DFT results

crystal	space group	functional	result
monoclinic FeScF₅	C2/c	r2SCAN+U, with HSE06's ε∞	highest phonon frequency at Γ with the non-analytical term correction 703 1/cm; static birefringence 1.26
BeFeF4	Cmcm	r2SCAN+rVV10, with HSE06's ε∞	highest phonon frequency at Γ with the non-analytical term correction 922 1/cm; total bandwidth of hyperbolic dispersion 301 1/cm
copper metaborate CuB₂O₄	-	r2SCAN+U, with HSE06's ε∞	highest phonon frequency at Γ with the non-analytical term correction 1223 1/cm; spectral width with ε′ < 0 between 770 and 1250 cm⁻¹ 137 1/cm
orthorhombic MnTi₂O₆	Pnnm	r2SCAN, with HSE06's ε∞	highest phonon frequency at Γ with the non-analytical term correction 830 1/cm; static birefringence 4.11
orthorhombic Sr₄CrV₃O₁₂	Cmmm	r2SCAN+U, with HSE06's ε∞	highest phonon frequency at Γ with the non-analytical term correction 793 1/cm; maximum refractive index n over all polarization directions 2.51
Na2NiTiO4	C2/c	r2SCAN+U, with HSE06's ε∞	highest phonon frequency at Γ with the non-analytical term correction 707 1/cm; static birefringence 2.68
monoclinic CaGdTiMoO₆	P2₁	r2SCAN+U, with HSE06's ε∞	highest phonon frequency at Γ with the non-analytical term correction 736 1/cm; maximum refractive index n over all polarization directions 2.50
triclinic LaGdCuTiO₆	P1	r2SCAN+U, with HSE06's ε∞	highest phonon frequency at Γ with the non-analytical term correction 744 1/cm; maximum refractive index n over all polarization directions 2.26
Fe2TiO5	Cc	r2SCAN+U, with HSE06's ε∞	highest phonon frequency at Γ with the non-analytical term correction 842 1/cm; maximum refractive index n over all polarization directions 2.41
orthorhombic YWO₄	Cmmm	r2SCAN+U, with HSE06's ε∞	highest phonon frequency at Γ with the non-analytical term correction 859 1/cm; maximum refractive index n over all polarization directions 2.21
orthorhombic MnTiGeO₅	Pnnm	r2SCAN+U, with HSE06's ε∞	highest phonon frequency at Γ with the non-analytical term correction 924 1/cm
triclinic ordered Gd₂W₁.₇₅Mo₁.₂₅O₁₂	P1	r2SCAN, with HSE06's ε∞	highest phonon frequency at Γ with the non-analytical term correction 1005 1/cm; spectral width with ε′ < 0 between 770 and 1250 cm⁻¹ 124 1/cm
FeV3O8	P1	r2SCAN+U, with HSE06's ε∞	highest phonon frequency at Γ with the non-analytical term correction 859 1/cm; maximum refractive index n over all polarization directions 2.80
rhombohedral Na₃CaFe₂(PO₄)₃	R3̄c	r2SCAN+U, with HSE06's ε∞	highest phonon frequency at Γ with the non-analytical term correction 1195 1/cm
CoTiTa2O8	C2/m	r2SCAN+U, with HSE06's ε∞	highest phonon frequency at Γ with the non-analytical term correction 852 1/cm
monoclinic NiTaVO₆	C2/m	r2SCAN, with HSE06's ε∞	highest phonon frequency at Γ with the non-analytical term correction 903 1/cm; static birefringence 1.82
orthorhombic ScVO₃	Pnma	r2SCAN+U, with HSE06's ε∞	highest phonon frequency at Γ with the non-analytical term correction 780 1/cm
rhombohedral gadolinium orthoferrite (GdFeO₃)	R3c	r2SCAN+U, with HSE06's ε∞	highest phonon frequency at Γ with the non-analytical term correction 673 1/cm
cubic Mg₃NiO₄	Pm3̄m	r2SCAN+U, with HSE06's ε∞	highest phonon frequency at Γ with the non-analytical term correction 681 1/cm
Ba3NbO6	P1	r2SCAN, with HSE06's ε∞	highest phonon frequency at Γ with the non-analytical term correction 746 1/cm
rhombohedral Sc₃MoO₆	R3̄	r2SCAN+U, with HSE06's ε∞	highest phonon frequency at Γ with the non-analytical term correction 724 1/cm
monoclinic Na₁₀Cu₅Ti₄SnO₂₀	C2/m	r2SCAN+U, with HSE06's ε∞	highest phonon frequency at Γ with the non-analytical term correction 680 1/cm; static birefringence 3.78
rhombohedral Sc₆IrO₁₂	R3̄	r2SCAN, with HSE06's ε∞	highest phonon frequency at Γ with the non-analytical term correction 770 1/cm; maximum refractive index n over all polarization directions 2.31
monoclinic Gd₅Sc₃O₁₂	P2₁/c	r2SCAN, with HSE06's ε∞	highest phonon frequency at Γ with the non-analytical term correction 685 1/cm